r²SCAN predicts that ZnBe3Te4 [I-42m] has a bulk modulus B_0 of 57 GPa.
vdW-DF-cx predicts that Ge5P12Se5 [Pm] has a mass density of 4.19 g/cc and a formation energy with respect to competing phases of 17 meV atom⁻¹.
r2SCAN+rVV10 gives the (10-10) facet of BPH4 [P31] a surface energy γ of 0.08 J/m².
HSE06 gives NbBO4 [I41/amd] a theoretical energy gap of 4.30 eV.
HSE06+D3 predicts that Si2AsP [P-6m2] (temperature: 300) has a largest principal value of the lattice thermal conductivity tensor at 300 K (HSE06, phonon BTE) of 86.78 W m⁻¹ K⁻¹, a directionally averaged lattice thermal conductivity κ_L of the isotopically pure crystal at 300 K from the HSE06 phonon BTE of 60.19 W m⁻¹ K⁻¹, a proportion of heat-carrying phonon scattering due to 4-phonon interactions at 300 K (Peierls-Boltzmann equation, HSE06 hybrid functional) of 10.0 %, a Λ_50 at 300 K (phonon BTE, HSE06) of 167.8 nm, a lattice thermal conductivity along the a axis at 300 K from the Boltzmann transport equation with HSE06 of 86.78 W m⁻¹ K⁻¹ and a κ_L along b at 300 K (BTE, HSE06) of 86.78 W m⁻¹ K⁻¹.
r²SCAN predicts that LiIn3Se4 [Pm-3m] has a total magnetic moment per atom of 0.00 μB per atom.
r²SCAN gives PtAu4 [I4/mmm] a spin polarization of the current (negative for minority spin) of 0.00 %, a minimum plasma energy ħω_p over all directions of 7.07 eV, an intraband plasma frequency maximised over crystal directions of 7.40 eV, a ρλ of 9.8 10⁻¹⁶ Ω m², a (ρλ)_min (best transport axis) of 9.4 10⁻¹⁶ Ω m² and a ρλ along the worst axis of 10.7 10⁻¹⁶ Ω m².
HSE06 gives Al3O3N [P63/m] a total magnetic moment per atom of 0.00 μB per atom.